With PBE+D3, we obtain for monoclinic indium gallium aluminum nitride In2GaAl3N6 (#8) an average electron effective mass of 0.19 m_0.

With DFT-PBEsol, we obtain for rhombohedral scandium yttrium aluminum oxide ScY2AlO6 (#146) (constrained to the ScIn2AlO6 lattice) an average nearest-neighbor distance ⟨dNN⟩ of 1.973 Å and an average nearest-neighbor distance at the 6-coordinate Y site of 2.234 Å.

With DFT-r2SCAN, we obtain for HfZrN (Cmmm) (-1% uniaxial strain along [010]) a wavenumber of the lowest-lying optical phonon at the Brillouin zone centre (negative if imaginary) of 32.57 cm⁻¹.

Calculations on tetragonal barium strontium zirconium oxide BaSrZr2O6 (#123) (-0.75% biaxial strain parallel to (001)) with DFT-PBE yield a lattice parameter a of 4.174 Å, a c lattice constant of 8.443 Å, a mass density of 5.684 g/cm³, an average nearest-neighbor distance ⟨dNN⟩ of 2.261 Å, a minimum first-shell coordination distance d_min of Sr of 2.926 Å and a maximum first-shell bond length around strontium of 2.951 Å.

With DFT (LDA), we obtain for tetragonal ordered HgSe0.5S0.5 (#115) (-3.6% biaxial strain parallel to (100)) a V/N of 25.6 Å³/atom.

Calculations on monoclinic ordered Mo0.5W0.5S2 (#12) (-1% biaxial strain parallel to (100)) with MACE-MPA-0+D3(BJ) (machine-learned potential) yield an energy difference ΔE with respect to the unstrained lattice of 3.995 meV atom⁻¹ and an average in-plane stress (tensile positive) of -3.643 GPa.

Calculations on hexagonal ordered Si0.5Ge0.5 (#194) with DFT-r2SCAN yield a polycrystalline longitudinal sound velocity of 5.162 km/s, a polycrystalline transverse sound velocity of 2.662 km/s and a Debye temperature (elastic) of 339.9 K.

With HSE06@PBE, we obtain for trigonal lead cadmium selenide PbCd5Se6 (#156) (+2.4% biaxial strain parallel to (0001)) a calculated VBM–CBM gap of 1.13 eV.

Calculations on cubic trivanadium silicide (+1.5% biaxial strain parallel to (001)) with DFT-PBEsol (remark: doubtful: the average over energy may be far from the value at the Fermi level itself, and can even change the other way) yield a N(E) within ~0.2 eV of EF of 1.393 states/eV per atom.

With DFT (LDA), we obtain for orthorhombic LiSbS2 (#47) (at 4 gigapascals) a V/N of 20.2 Å³/atom.

Calculations on Fe5ZnO8 (F-43m) with DFT-PBE yield a maximum site-projected spin moment of 3.811 μB.

With HSE06@PBE, we obtain for a 2D form of Tl2O (thallous oxide) (+3% equibiaxial in-plane strain) a calculated VBM–CBM gap of 1.67 eV.

With DFT-PBE, we obtain for PbAg4Sb2 (R-3m) a mass density of 8.866 g/cm³, an average nearest-neighbor distance ⟨dNN⟩ of 2.936 Å, a lattice parameter a of 4.752 Å, a c lattice constant of 25.34 Å and an average nearest-neighbor distance at the 14-coordinate Pb site of 3.606 Å.

With DFT-PBE, we obtain for rhombohedral lithium tantalum vanadium oxide Li2TaVO6 (#148) an elastic stiffness constant C33 of 281.8 GPa and an elastic stiffness constant C44 of 108.6 GPa.

Calculations on monoclinic Ga2Al2GeO8 (#12) (-1.2% strain applied along the [001] axis) with DFT-PBE yield a maximum first-shell bond length around oxygen of 1.960 Å and an average transverse strain of 0.348 %.

With PET-MAD-S 1.6 (machine-learned potential), we obtain for hcp Ta (P63/mmc) (remark: without LO-TO splitting) a highest-frequency Γ mode without LO–TO splitting of 174 cm⁻¹.

Calculations on tetragonal intermetallic TiCuAl2 (#123) with DFT (LDA) yield a N(E) within ~0.2 eV of EF of 0.455 states/eV per atom and a mean Fermi velocity ⟨vF⟩ of 4.561 10⁵ m/s.

With DFT-PBEsol, we obtain for tetragonal potassium tantalum niobium oxide K2TaNbO6 (#123) (at 2 gigapascals) a volumetric strain of -0.982 %.

Calculations on monoclinic AlB2N3 (#8) (at 12 gigapascals) with r2SCAN+rVV10 yield a V/N of 8.3 Å³/atom.

With PBE+D3(BJ), we obtain for rhombohedral lead tin antimonide PbSnSb2 (#160) (at 2 gigapascals) a volumetric strain of -6.762 %.

Calculations on AlB3N4 (P-6m2) (at 2 GPa) with DFT-HSE06 yield a calculated VBM–CBM gap of 3.59 eV.

With PBE+U, we obtain for Gd2SnS5 (Pbam) a maximum site-projected spin moment of 6.870 μB.

With HSE06@PBE, we obtain for tetragonal CdTeMoO6 (#113) (+1.2% biaxial strain parallel to (001)) a calculated direct band gap of 4.748 eV. Experimentally, unstrained CdTeMoO6 (tetragonal, P-421m) has a band gap of 3.59 eV.

Calculations on Zn5S2Se2Te (R3m) with DFT-PBE yield a heat of formation of -0.65 eV atom⁻¹.